Computed values

crystal	space group	case	method	result
Co2Pt2Ni5(100)	C2/m, #12	10.2 Å thick film	HISS	work function φ 4.12 eV
RuAl8	-	thin film exposing the (100) face, slab thickness ca. 13 Å, Miller indices {110} referred to the underlying cubic lattice	r²SCAN	work function φ 3.95 eV
La2ScPdO6	C2/m, #12	-	GGA-PBEsol	electronic density of states near the Fermi level (within about 0.4 eV) 0.247 states/eV per atom
tribarium silicate	P-43m, #215	Sb substituting for Si, 1 out of 4	LDA	calculated largest spacing between adjacent energy levels near the Fermi level 1.579 eV; calculated energy of the lowest unoccupied state relative to the highest occupied state 0.091 eV